Simulation summary

compound  space group  case  theory  result
MgCdHg₂Se₄  P4mm  -  PET-MAD-S 1.6 (machine-learned potential)  Voigt–Reuss–Hill shear modulus 26.46 GPa; Young's modulus E in the Hill approximation 69.14 GPa; C11 111.6 GPa; C12 50.68 GPa; C13 39.08 GPa; C33 72.08 GPa
AuIn₂SnBi  P3m1  biaxial ε∥ = -1.5%, (0001) plane  r2SCAN+rVV10  density of states N(E) averaged over approximately EF ± 0.2 eV 0.488 states/eV per atom
Cu₃ZnAl₂  P4/mmm  -  AM05  theoretical bandgap energy 0.00 eV
MgHg₂Zn₂S₅  C222₁  -  r2SCAN+D3(BJ)  theoretical Eg (direct) 1.146 eV
Hg₃S₂Se  P6₃mc  biaxial ε∥ = +1%, (0001) plane  r2SCAN  elastic strain energy 1.424 meV atom⁻¹; ⟨σ∥⟩ (tension positive) 0.862 GPa
ScIr₂Al  Fm3̄m  same cell size and shape as ScIr₂Cd  r2SCAN  mean distance to the closest neighbouring atom 2.785 Å; mean distance d_avg of the 8 nearest atoms from the Al site 2.785 Å
In3Ga2Sb5  I-4m2  -  r2SCAN  V/N 32.6 Å3/atom
CGeSi3  C2/m  -  BLYP  density of states N(E) averaged over approximately EF ± 0.2 eV 0.097 states/eV per atom